According to DFT (PBEsol), a Ga substitutional on Zn (GaZn) (next to 3 S and 1 Se) in Zn2SSe in R3m (substituted fraction x = 1/14) has a M_tot per cell of 0.923 Bohr magnetons and a maximum atom-resolved spin moment of 0.243 Bohr magnetons. At the PBEsol+D3(BJ) level, a N substitutional on O (NO) (4-fold site) in SnSiO4 in Cmmm (12.5% N doping) shows a M_tot per cell of 1 Bohr magnetons and a maximum atom-resolved spin moment of 0.315 Bohr magnetons.